First-principles data

Formula; Symmetry; Case; Theory; Result; observed
Sr2(HSO4)2(SO4); C2/c; start: r²SCAN; GW (G0W0 from r²SCAN); calculated band gap 9.48 eV; -
Mn3FeTe4; I-42m; -; r²SCAN+rVV10; "D_calc 5.05 g/cm³; ΔE vs. competing phases 70 meV/atom; cohesion energy 3.54 eV atom⁻¹"; -
Li2Se4SiZn; Pmn21; -; HSEsol; E_form -0.97 eV atom⁻¹; -
Rb3K5Be8O12; Pm; -; r²SCAN+rVV10; average volume per atom 14.1 Å3/atom; -
KMn2S4Sc; P-3m1; -; r2SCAN; "net magnetization after relaxing the spin orientations 0.00 T; net magnetization per magnetic atom after relaxation of the spin directions 0.00 μB"; -
Hg5K6O8; C2/m; -; r2SCAN; calculated minimum direct band gap 2.28 eV; -
Hf2HgSe; P63/mmc; -; r2SCAN; net spin moment 0.00 μB/atom; -
LiOH·H2O; Pm; -; r²SCAN+rVV10; "D_calc 1.57 g/cm³; cohesion energy 3.76 eV atom⁻¹"; LiOH(H2O) (monoclinic, C2/m): density = 1510 kg/m³ (298 K)
beta-manganese dioxide; -; -; r²SCAN+U; "current spin polarization along the optimal direction 0.0 %; max. AM spin splitting 0.00 eV; average AM spin splitting 0.000 eV; energy of the lowest non-altermagnetic order relative to the lowest altermagnetic order 0.0 meV per magnetic atom"; -
lead(II) selenide; P63/mmc; -; r²SCAN+rVV10; "D_calc 8.18 g/cm³; cohesion energy 3.52 eV atom⁻¹"; "PbSe (Fm-3m): cohesive energy = 523 kJ/mol (heats of formation); PbSe (NaCl type, Fm-3m): density = 8.274 g/cm³ (300 K)"
BaO2Pb; Cc; -; HSE06; calculated minimum direct band gap 2.77 eV; -
BeO7W2; R3; -; r2SCAN; E_form -2.40 eV atom⁻¹; -
Fe2Co2N; P4/mmm; -; r2SCAN; "D_calc 7.65 g/cm³; ΔE vs. competing phases 169 meV/atom; cohesion energy 4.72 eV atom⁻¹; N(E_F) 0.60 per eV per atom"; -
PbRuO(BO3); Pnma; -; r2SCAN; E_form -1.64 eV atom⁻¹; -
F13Fe3Sn2; C2; -; PBE; "D_calc 3.97 g/cm³; ΔE vs. competing phases 51 meV/atom; cohesion energy 4.18 eV atom⁻¹; N(E_F) 0.20 per eV per atom"; -
Fe8N7; F-43m; -; r2SCAN; "D_calc 5.11 g/cm³; cohesion energy 4.75 eV atom⁻¹; N(E_F) 0.174 per eV per atom"; -
F7V2; P2/c; -; r²SCAN+D4; E_form -3.19 eV atom⁻¹; -
AsSeY; Pnma; -; PBE; average volume per atom 22.6 Å3/atom; -
In6O12Ru; R-3; -; r2SCAN; "D_calc 7.02 g/cm³; ΔE vs. competing phases 39 meV/atom; cohesion energy 4.50 eV atom⁻¹"; -
RbMn2Zn2As3; Pmna; -; r²SCAN+rVV10; "D_calc 5.18 g/cm³; ΔE vs. competing phases -16 meV/atom; cohesion energy 3.02 eV atom⁻¹"; -
MnFe2O4; Ima2; -; r²SCAN+U; ΔE vs. competing phases 27 meV/atom; -
RbLiS; P4/nmm; -; r²SCAN+rVV10; "D_calc 2.99 g/cm³; ΔE vs. competing phases -43 meV/atom; cohesion energy 3.25 eV atom⁻¹"; -
CoGa8Gd2; P4/mmm; -; r2SCAN; average volume per atom 17.9 Å3/atom; -
KFeF4; Pm; -; PBE; net spin moment 0.28 μB/atom; -